Calculated properties

- TiN(111) with NH adsorbed at full coverage in the would-be N positions of the next layer, MoOCl4 adsorbed, 0.93 nm² slab cell, gas phase at 10 Pa: transition-state theory on optB88-vdW//r²SCAN+rVV10 (remark: not checked against measurements; crowded by its periodic images; the adsorbed molecule is an ion) log10 of the equilibrium site occupancy (fraction of sites) by the intact molecule at 250 °C, neglecting reactions 0.0